DFT results

- BaYCrO4 (Pnma): r2SCAN+U shifted to the HSE06 gap refractive index at long wavelengths 2.05, electronic permittivity 4.21, refractive index at 589 nm 2.10, birefringence at long wavelengths 0.024, birefringence at 589 nm 0.030, Abbe number 28
- AlBr<sub>4</sub>Cl<sub>6</sub>HN<sub>3</sub>P<sub>3</sub> (P-1): r2SCAN+rVV10 elastic constant (C45) 0.2 GPa, elastic constant (C46) 0.4 GPa, elastic constant (C56) -1.2 GPa
- AlCu<sub>6</sub>Zn<sub>5</sub> (Cmmm): DFT-r2SCAN resistivity times mean free path along worst axis 8.85 ×10⁻¹⁶ Ω m²
- Ca<sub>3</sub>Cu<sub>2</sub>NiO<sub>16</sub>P<sub>4</sub> (P2<sub>1</sub>): r2SCAN+U formation energy -2.55 eV/atom
- Ga<sub>3</sub>La<sub>2</sub>PdPt<sub>4</sub> (P-4m2): DFT-r2SCAN states at the Fermi level per eV per atom of its element (La 5d) 0.48, states at the Fermi level per eV per atom of its element (La 4f) 0.075, states at the Fermi level per eV per atom of its element (Pd 4d) 0.23, states at the Fermi level per eV per atom of its element (Pt 5d) 0.19, states at the Fermi level per eV per atom of its element (Ga 4s) 0.071, states at the Fermi level per eV per atom of its element (Ga 4p) 0.37
- Ni<sub>5</sub>PdSbTe<sub>2</sub> (I4mm): DFT-r2SCAN electrons per atom (filled shells, Ni 3d) 8.9, band centre from the Fermi level (filled shells, Ni 3d) -1.96 eV, electrons per atom (filled shells, Pd 4d) 9.3, band centre from the Fermi level (filled shells, Pd 4d) -3.09 eV, electrons per atom (filled shells, Sb 5s) 1.6, band centre from the Fermi level (filled shells, Sb 5s) -11.13 eV
- AlCoHfRu (F-43m): DFT-r2SCAN bulk modulus 204 GPa
- BiBr<sub>8</sub>CsMn<sub>2</sub> (R32): r2SCAN+U+rVV10 nearest neighbours (Mn–Br) 2.43 Å, nearest neighbours (Bi–Br) 2.89 Å, nearest neighbours (Cs–Br) 3.90 Å
- AgCsF<sub>3</sub> (I4/mcm): DFT-r2SCAN elastic constant (C11) 59.7 GPa, elastic constant (C12) 26.1 GPa, elastic constant (C13) 33.7 GPa, elastic constant (C33) 122 GPa, elastic constant (C44) 19.0 GPa, elastic constant (C66) 18.9 GPa
- CoGa<sub>8</sub>Zr<sub>2</sub> (P4/mmm): DFT-r2SCAN mean Bader charge (Zr) 1.32 e, mean Bader charge (Co) -0.57 e, mean Bader charge (Ga) -0.26 e
- GeY<sub>6</sub>Zn<sub>5</sub> (Cmmm): DFT-r2SCAN elastic constant (C11) 124 GPa, elastic constant (C12) 33.1 GPa, elastic constant (C13) 52.7 GPa, elastic constant (C22) 120 GPa, elastic constant (C23) 45.5 GPa, elastic constant (C33) 107 GPa
- La<sub>3</sub>Ni<sub>4</sub>Sn<sub>2</sub> (C2/m): DFT-r2SCAN electrons per atom (filled shells, La 5d) 2.2, band centre from the Fermi level (filled shells, La 5d) -2.21 eV, electrons per atom (filled shells, La 4f) 0.2, band centre from the Fermi level (filled shells, La 4f) -1.56 eV, electrons per atom (filled shells, Ni 3d) 8.9, band centre from the Fermi level (filled shells, Ni 3d) -1.74 eV
- LaSbTe (Pnma): r2SCAN+rVV10 shear modulus 35.8 GPa, Young's modulus 88.5 GPa, Poisson ratio 0.24, density 6.87 g/cm³, hydrostatic bulk modulus 55.6 GPa, universal anisotropy index 0.54
- Ba<sub>2</sub>La<sub>3</sub>Sn<sub>4</sub> (P2<sub>1</sub>/c): DFT-r2SCAN net magnetic moment 0.10 μB/atom
- SbSc<sub>4</sub>SeTe<sub>2</sub> (P2/m): DFT-r2SCAN states at the Fermi level 0.56 per eV per atom
- GdIn<sub>3</sub> (Pm-3m): DFT-r2SCAN plasma frequency 5.49 eV, rms Fermi velocity 7.83 ×10⁵ m/s, resistivity times mean free path 13.7 ×10⁻¹⁶ Ω m²